Calculated properties

Calculations on Mg9HfV3O14 in Pm, No. 6 with r2SCAN+U yield a largest atomic moment of 2.19 μB, a magnetisation of 0.00 T and a lead of parallel spins over the best other order of -271 meV per magnetic atom. With DFT (r2SCAN), we obtain for Ca4CrV3O12 in P-1, No. 2 (remark: the magnetic order is undecided) a largest atomic moment of 2.21 μB, a magnetisation of 0.05 T, a size of the spin polarisation at Fermi level of 100 % and a lead of parallel spins over the best other order of -39 meV per magnetic atom.